compound & space group & functional & result \\
\hline
PdLiH₂ & #123 & r2SCAN & formation enthalpy -0.35 eV per atom \\
cadmium iodate & #4 & PBEsol & maximum longitudinal piezoelectric stress coefficient 1.32 C m⁻²; maximum longitudinal piezoelectric strain coefficient 69.7 pC/N; maximum longitudinal piezoelectric voltage coefficient 552.1 mV m/N; largest shear piezoelectric strain constant 56.4 pC/N; hydrostatic charge constant (dh) 53.1 pC/N; maximum thickness-extensional electromechanical coupling k_t² 42.0 % \\